First-principles data

A neutral H interstitial in KNbO3 (Amm2) (30-atom cell, from the pure elements) was studied in DFT-PBE (remark: doubtful: it includes the strain energy of another functional's geometry), where its defect formation energy equals 0.6 eV.
Within DFT-PBEsol, Li2Si (No. 166) is found to have a lattice constant a of 4.333 Å and a lattice constant c of 18.42 Å.
W4SeTe7 (No. 6) was studied in DFT (LDA), where its density of states within about 0.4 eV of the Fermi level equals 0.293 states/eV per atom.
Within DFT-PBE, the (100) face of Pd2GeSi (No. 31) (6.9 Å thick film) is found to have a mean distance to the nearest neighbour of 2.432 Å, a distance between the film's outermost nuclei of 5.174 Å and a shortest distance between two atoms of 2.367 Å.
Within r²SCAN+D3(BJ)-ATM, neutral v_O (site 1 of 6) in Hf3ZrO8 (No. 25) (pure-element reservoirs, 24-atom supercell) (remark: doubtful: it includes the strain energy of another functional's geometry) is found to have a defect formation energy of 6.6 eV.
BaPbCaWO6 (No. 82) was studied in DFT-PBEsol, where its theoretical band gap equals 2.7 eV.
TiCrH (No. 38) was studied in DFT-PBE, where its bulk modulus equals 166 GPa.
Within PBE+D3(BJ), PtSSe (No. 164) (remark: doubtful) is found to have a density of states within about 0.2 eV of the Fermi level of 0.155 states/eV per atom.